Simulation summary

Compound & Space group & Case & Method & Remark & Result \\
\hline
Li3OCl & Pm-3m & neutral Cl vacancy, 40-atom cell & HSE06@PBE & - & calculated widest gap in the density of states around E$_F$ 3.202 eV; calculated HOMO-LUMO gap 0.958 eV; total magnetic moment per cell 1 Bohr magnetons; maximum site-projected spin moment 0.010 Bohr magnetons \\
Ge2Si & Imma & - & revPBE & doubtful: it includes the strain energy of another functional's geometry & E$_f$ 0.04 eV atom⁻¹ \\
SnGe$_3$Si$_3$ & Imm2 & neutral germanium-site vacancy (site 3 of 6), 28-atom supercell, referenced to the pure elements & LDA & - & energy of formation 2.96 eV \\
K3RbNa4Te4 & P-43m & - & r²SCAN & - & effective mass of electrons 0.28 m_0 \\